Computed values

When the reaction Hf(NMe2)4 → Hf(NMe2)3* + NMe2* (Hf(NMe2)4 = tetrakis(dimethylamido)hafnium) at a full inhibitor layer of (dimethylamino)dimethyl(3,3,3-trifluoropropyl)silane (bound by SiMe2(C2H4CF3)(NMe2) → SiC6H13NF3* + CH3*; 1.3 per nm²) on bare W(110) slab (1.48 nm² slab cell, gas phase at 10 Pa) is calculated with transition-state theory on r2SCAN+rVV10 (remark: not checked against measurements; an unconfirmed saddle; the inhibitors move aside, over an unknown barrier; the product can fall back, so it assumes a further step that takes 1 s; with estimated vibrations), the lg(r_net / s⁻¹) per site, competing pathways excluded, T = 150 °C is -8.9, the lg(r_net / s⁻¹) per site, competing pathways excluded, T = 250 °C is -11.0 and the lg(r_net / s⁻¹) per site, competing pathways excluded, T = 350 °C is -12.3.
When the reaction [C6H6N]* + MoCl5 → Cl* + [C6H6N]MoCl4 at a full inhibitor layer of aniline (bound by aniline → C6H6N* + H*; 3.6 per nm²) on bare CoSi2(111), ending in a Si-Co-Si trilayer (1.10 nm² cell) is calculated with r2SCAN+rVV10 (remark: not checked against measurements; an unconfirmed saddle), the transition-state energy relative to the separated reactants is 0.44 eV.
We ran transition-state theory on HSE06-D3(BJ)//r2SCAN+rVV10 on the reaction N-H* + MoO2Cl2 → N-MoO2Cl* + HCl on (2×1)-reconstructed Si(100) with each dimer capped by one NH2 and one H (NH2 groups all on the same side of the row) (1.18 nm² slab cell, gas phase at 10 Pa) (remark: not checked against measurements; the adsorbed by-product has given its proton to another atom) and found that its Arrhenius activation energy for product desorption into the gas phase at 250 °C is 0.80 eV and its log10 of the rate coefficient for desorption of the gaseous product in s⁻¹ at 250 °C is 8.8.
When bis(ethylcyclopentadienyl)ruthenium adsorbed on a full inhibitor layer of (dimethylamino)dimethyl(3,3,3-trifluoropropyl)silane (bound by SiMe2(C2H4CF3)(NMe2) + H* → SiC5H10F3* + C2H7N; 2.1 per nm²) on a-SiO2 with a surface OH coverage of 4.1 per nm² (supercell area of 1.45 nm²) is calculated with transition-state theory on r2SCAN+rVV10 (remark: not checked against measurements; one patch of a glass that a learned potential made; the slab has a lower form; with estimated vibrations), the Arrhenius activation energy of molecular desorption at 250 °C is 0.70 eV, the log10 of the prefactor of molecular desorption in s⁻¹ at 250 °C is 18.2, the log10[k_des,mol (s⁻¹)] at 150 °C is 9.9, the log10[k_des,mol (s⁻¹)] at 250 °C is 11.5 and the log10[k_des,mol (s⁻¹)] at 350 °C is 12.6.
We ran transition-state theory on optB88-vdW//r2SCAN+rVV10 on the reaction O-[C3H9Si]* + Hf(NMe2)4 → O-Hf(NMe2)3* + [C3H9Si]NMe2 (Hf(NMe2)4 = tetrakis(dimethylamido)hafnium) at a full inhibitor layer of (dimethylamino)trimethylsilane (bound by SiMe3(NMe2) + H* → SiC3H9* + C2H7N; 3.3 per nm²) on Si0.5Ge0.5(100) surface in which each Si–Ge dimer has OH on Si and H on Ge, with the OH alternating between the two sides of the row (1.22 nm² slab cell, gas phase at 10 Pa) (remark: not checked against measurements; from a constrained structure, not a true saddle; one random arrangement of the alloy; with estimated vibrations) and found that its Arrhenius activation energy of the surface reaction starting from the adsorbed state at 250 °C is 3.35 eV, its log10 of the rate constant from the adsorbed state in s⁻¹ at 250 °C is -23.5 and its log10 of the reaction probability per impingement at T = 250 °C is -35.8.
We ran r2SCAN+rVV10 on bis(hexafluoroacetylacetonato)copper adsorbed on amorphous Si3N4 surface with 4.3 NH2 nm⁻² and 4.3 NH nm⁻² (supercell area of 2.33 nm²) (remark: a lower, reacted state exists; one patch of a glass that a learned potential made; the slab has a lower form) and found that its change in surface dipole moment per simulation cell upon adsorption (positive when its positive end faces outward) is -0.52 e Å, its shift in the adsorption energy due to zero-point vibrations is 0.03 eV and its ΔS_ads (harmonic, 250 °C, 1 bar) is -213 J/(mol K).
When Mo(CO)6 adsorbed on a full inhibitor layer of octylphosphonic acid (bound by OctPO3H2 → OctPO3H2*; 4.5 per nm²), less one molecule per cell, on a-Al2O3 with a surface OH coverage of 7.2 per nm² (supercell area of 1.11 nm²) is calculated with transition-state theory on HSE06-D3(BJ)//r2SCAN+rVV10 (remark: not checked against measurements; one patch of a glass that a learned potential made; the reference layer relaxed to a lower form; the slab has a lower form; with estimated vibrations), the Arrhenius activation energy of molecular desorption at 250 °C is 0.50 eV, the log10[k_des,mol (s⁻¹)] at 150 °C is 10.4, the log10[k_des,mol (s⁻¹)] at 250 °C is 11.6 and the log10[k_des,mol (s⁻¹)] at 350 °C is 12.3.
We ran rev-vdW-DF2//r2SCAN+rVV10 on the reaction [C3H4F3S]* + HfCl4 → Cl* + [C3H4F3S]HfCl3 at a full inhibitor layer of CF3C2H4SH (bound by CF3C2H4SH + OH* → C3H4SF3* + H2O; 3.3 per nm²), less one molecule per cell, on a-HfO2 with a surface OH coverage of 6.7 per nm² (supercell area of 1.19 nm²) (remark: not checked against measurements; one patch of a glass that a learned potential made) and found that its net reaction energy with reactants and products at infinite separation is 0.57 eV.